[r2SCAN on r2SCAN+rVV10 geometries] aminated monoclinic HfO2(001), with 3.8 bridging NH2 and 3.8 bridging OH per nm², intact adsorbed MeOH, coverage 0.95 per nm² (remark: the surface is metastable, as it has a lower form): vacuum-level shift upon adsorption (vs. the adsorbate-free surface) = -0.51 eV
[rev-vdW-DF2] α-cristobalite SiO2(101) with 4.9 single silanols per nm², band of the O-H stretch of OH bonded to Si (one mode per cell) at the reacting site before the step O-Hf(C5H5)(OH)2* + H2O → O-Hf(OH)3* + CpH (earlier: HfCp(NMe2)3 binds at O-H and loses NMe2 as HNMe2, then H2O replaces the grafted group's NMe2 with OH, releasing HNMe2 (twice)), 1.6 nm² cell (remark: not checked against measurements): integrated IR absorption intensity per cell, polarised along the surface normal = 4.1 km/mol